Formula; Space group; Functional; Mean Bader basin volume (Tl) [Å³]; Mean Bader basin volume (Ag) [Å³]; Mean Bader basin volume (Cu) [Å³]; Mean Bader basin volume (I) [Å³]
Tl2AgCuI4; I-42m, No. 121; r2SCAN+rVV10; 29.4; 22.8; 16.2; 39.3